{"formula": "am-InGaZnO4 with a surface OH concentration of 6.9 per nm²", "case": "surface Ga atom (bonded to 4 O, and to C of the adsorbate; 0.9 Å below the adsorbate-free surface's top heavy atom) beside intact adsorbed InCp, at a coverage of 0.86/nm²", "xc": "r2SCAN on r2SCAN+rVV10 geometries", "remark": "one small patch, and a learned potential made the glass; the surface is metastable, as it has a lower form; partly dissociated, with a bond stretched by over 18%", "Bader charge of Ga (ground state) [e]": 1.82, "Bader charge of Ga (with the core hole, counting its charge) [e]": 2.11}